| Crystal | Space group | Case | Functional | Remark | Result |
|---|---|---|---|---|---|
| NbMoN(110) slab | P4/nmm, #129 | 8.7-Å-thick slab | r2SCAN | - | DOS within ~0.2 eV of E$_{F}$ 0.435 states/eV per atom |
| RuIrCuAl(110) slab | P4mm, #99 | 8.1-Å-thick slab | HSE06 | - | DOS within ~0.2 eV of E$_{F}$ 0.463 states/eV per atom |
| Rh$_{3}$Pd(110) slab | P4/mmm, #123 | 5.7-Å-thick slab | HSE06 | - | DOS within ~0.2 eV of E$_{F}$ 0.932 states/eV per atom |
| ZrPd$_{2}$Al$_{5}$ | - | (100)-cut slab, approximately 10 Å thick, indexed in the ordered unit cell, with In on the outermost Al sites | BEEF-vdW | doubtful | DOS within ~0.2 eV of E$_{F}$ 0.427 states/eV per atom |
| Sr$_{4}$IrPd(001) slab | C2/c, #15 | 6.4-Å-thick slab | r2SCAN | - | DOS within ~0.2 eV of E$_{F}$ 0.720 states/eV per atom |
| CaBi | P63/mmc | (10-10) surface, 16.8 Å film | LDA | doubtful | DOS within ~0.2 eV of E$_{F}$ 0.363 states/eV per atom |
| Ta$_{2}$Mo$_{5}$(0001) slab | R$\bar{3}$m, #166 | 6.4-Å-thick slab | r2SCAN+SOC | doubtful | DOS within ~0.2 eV of E$_{F}$ 0.816 states/eV per atom |
| CrB-type NbB | Cmcm | - | SCAN+rVV10 | - | DOS within ~0.2 eV of E$_{F}$ 0.235 states/eV per atom; ⟨v$_{F}$⟩ 5.779 10⁵ m/s |
| MgRhPdZn(110) slab | F$\bar{4}$3m, #216 | 8.6-Å-thick slab | r2SCAN | doubtful | DOS within ~0.2 eV of E$_{F}$ 0.310 states/eV per atom |
| Cr$_{2}$SbTe$_{6}$(11$\bar{2}$0) slab | P$\bar{3}$1m, #162 | 10.5-Å-thick slab | r2SCAN | not the ground state | DOS within ~0.2 eV of E$_{F}$ 0.532 states/eV per atom; spin polarization around the Fermi energy 24.96 %; largest on-site spin moment 3.116 μ_B |
| TiNb$_{2}$(110) slab | I4/mmm, #139 | 11.5-Å-thick slab | HSEsol | - | DOS within ~0.2 eV of E$_{F}$ 1.145 states/eV per atom |
| InBi | P-6m2 | (11-20) surface, 8.6 Å film | r2SCAN | doubtful | DOS within ~0.2 eV of E$_{F}$ 0.486 states/eV per atom |
| Ca$_{4}$In$_{3}$(11$\bar{2}$0) slab | R$\bar{3}$, #148 | 14.5-Å-thick slab | PBEsol | - | DOS within ~0.2 eV of E$_{F}$ 0.809 states/eV per atom |
| Pt5Al | Cmmm | (010) surface, 5.8 Å film | PBEsol | - | DOS within ~0.2 eV of E$_{F}$ 0.868 states/eV per atom |
| PdNi$_{2}$InSb(11$\bar{2}$0) slab | P3m1, #156 | 4.2-Å-thick slab | r2SCAN+rVV10 | doubtful | DOS within ~0.2 eV of E$_{F}$ 0.764 states/eV per atom |
| GaGe$_{2}$Bi | - | (110)-cut slab, thickness t ≈ 8 Å | r2SCAN | - | DOS within ~0.2 eV of E$_{F}$ 0.155 states/eV per atom |
| EuIrSn2 | Cmcm | - | PBEsol | - | DOS within ~0.2 eV of E$_{F}$ 1.626 states/eV per atom; spin polarization around the Fermi energy 77.43 %; largest on-site spin moment 6.719 μ_B |
| LaScRhSi$_{2}$(100) slab | I$\bar{4}$m2, #119 | 6.2-Å-thick slab | vdW-DF | - | DOS within ~0.2 eV of E$_{F}$ 0.639 states/eV per atom |
| LuCuAs$_{2}$(100) slab | P4/nmm, #129 | 5.7-Å-thick slab | PBEsol | - | DOS within ~0.2 eV of E$_{F}$ 0.504 states/eV per atom |
| Pd$_{2}$AuSn$_{4}$(10$\bar{1}$1) slab | R$\bar{3}$m, #166 | 7.5-Å-thick slab | vdW-DF-cx | - | DOS within ~0.2 eV of E$_{F}$ 0.387 states/eV per atom |
| Ag3SiTe4 | I-42m | - | HSE06 | - | DOS within ~0.2 eV of E$_{F}$ 0.618 states/eV per atom |
| Au$_{2}$Sn$_{2}$Sb(010) slab | Cmc2$_{1}$, #36 | 12.6-Å-thick slab | r2SCAN | - | DOS within ~0.2 eV of E$_{F}$ 0.423 states/eV per atom |
| La4YSe5 | I4/mmm | (110) surface, 6.0 Å film | LDA | - | DOS within ~0.2 eV of E$_{F}$ 0.411 states/eV per atom |
| Rh2Ge | - | (100) film, about 11 Å thick, with Co for the outermost Rh | optB86b-vdW | - | DOS within ~0.2 eV of E$_{F}$ 0.939 states/eV per atom; spin polarization around the Fermi energy -27.82 %; largest on-site spin moment 1.493 μ_B |
| scandium monochloride | R$\bar{3}$m, #166 | - | TM | - | DOS within ~0.2 eV of E$_{F}$ 1.720 states/eV per atom; ⟨v$_{F}$⟩ 1.015 10⁵ m/s |
| Sc$_{4}$Ir$_{2}$Rh | R$\bar{3}$m, #166 | - | optB88-vdW | - | DOS within ~0.2 eV of E$_{F}$ 0.550 states/eV per atom |
| Mn$_{2}$Fe(001) slab | C2/c, #15 | 7.8-Å-thick slab | r2SCAN+rVV10 | - | DOS within ~0.2 eV of E$_{F}$ 1.018 states/eV per atom |
| LaY4 | R-3m | - | r2SCAN+SOC | - | DOS within ~0.2 eV of E$_{F}$ 1.526 states/eV per atom |
| Sc2Ag2C | R-3m | (11-20) surface, 9.7 Å film | MVS | - | DOS within ~0.2 eV of E$_{F}$ 0.495 states/eV per atom |
| Nb2CSb | R-3m | (11-20) surface, 9.8 Å film | HSE06 | - | DOS within ~0.2 eV of E$_{F}$ 0.465 states/eV per atom |
| VWFe$_{2}$ | - | (110)-cut slab, around 8 angstroms thick, outermost iron swapped out for manganese | r2SCAN | doubtful | DOS within ~0.2 eV of E$_{F}$ 1.004 states/eV per atom; spin polarization around the Fermi energy 5.48 %; largest on-site spin moment 3.135 μ_B |
| ScTeSe(010) slab | Cmcm, #63 | 7.2-Å-thick slab | HSE06 | - | DOS within ~0.2 eV of E$_{F}$ 1.473 states/eV per atom |